First-principles data

C at the bcc Mo Σ5(001) twist boundary, 1.01 solutes per nm² of boundary
functional: RPBE
remark: the same calculation in r2SCAN missed its lab check
ΔE_seg of the lowest-energy segregation site vs. the most stable bulk Mo site (negative = favourable): -2.69 eV